Computed values

r2SCAN+rVV10 with HSE06 band edges gives R-3m Ba3P2O8(01-15) on P4/nbm BaAl2Te4(100) a VBM of the film relative to the substrate of -2.95 eV and a CBM of the film relative to the substrate of 2.10 eV.